DFT results

We ran DFT-PBEsol on Cr3Au5 (#65) (remark: not the ground state) and found that its magnetic moment per atom is 1.51 Bohr magnetons per atom.
We ran PBEsol+SOC on SrCaFeGeO6 (#129) and found that its magnetic moment per atom is 0.36 Bohr magnetons per atom.
We ran DFT (r2SCAN) on Tl3VF7 (#8) and found that its magnetic moment per atom is 0.09 Bohr magnetons per atom.
When BaCaMnCoO5 (#139) (+2% [001] uniaxial strain) is calculated with DFT (r2SCAN), the magnetic moment per atom is 0.78 Bohr magnetons per atom.
We ran PBEsol+SOC on FeIrNiAl (#47) and found that its magnetic moment per atom is 0.86 Bohr magnetons per atom.
When HfZrIr2Co2In2 (#115) (-2.4% equibiaxial strain in (001)) is calculated with DFT-PBEsol, the magnetic moment per atom is 0.18 Bohr magnetons per atom.
When HfZrFe4 (#164) is calculated with OFR2, the magnetic moment per atom is 1.13 Bohr magnetons per atom.
When CrZn (#221) is calculated with DFT-PBEsol, the magnetic moment per atom is 0.00 Bohr magnetons per atom.